Task: estimate the r2SCAN result for an O atom (bonded to 1 In, 2 Ga and 1 Zn; 3.71 Å from the defect) at an O vacancy holding two H (charge 0; as two H on metals; the missing O was bonded to 3 Zn; nearest metals Zn at 1.6 Å, Zn at 2.1 Å, Zn at 2.3 Å, Zn at 3.1 Å and In at 3.7 Å) in InGaZnO₄ (amorphous, quench rate = 270 K/ps) (remark: such values missed their lab check; a learned potential made the glass).
Answer: electric quadrupole coupling constant C_Q of the O-17 nucleus 3.09 MHz and η (EFG) 0.28